First-principles data

Formula  Method  Result  observed
MgI2(0001) on a SrCaGe(001) substrate  r2SCAN+rVV10 with HSE06 band edges  valence offset (film less substrate) -3.86 eV; conduction offset (film less substrate) -0.576 eV  -
NiSi(111) on top of InF3(10-14)  r2SCAN+rVV10  shortest distance across 1.68 Å  -
Pm-3m SrTiO3(100) on F-43m ZnSe(100), fit 2  r2SCAN+rVV10  work of separation 1.13 J/m²; shortest distance across 1.92 Å; interface dipole -0.311 eV  -
δ′-niobium nitride  r2SCAN  energy of formation -1.31 eV per atom  NbN (phase not stated): formation enthalpy = -56.2 kcal/mol (298 K)